{"formula": "ordered In0.5Ga0.5P", "sg": "Pmn21", "case": "(100) face, 6.0 Å film", "xc": "PBE", "ionization energy [eV]": 5.5}
{"formula": "InBP2", "sg": "R3m", "case": "(11-20) face, 3.6 Å film", "xc": "PBEsol", "ionization energy [eV]": 5.4}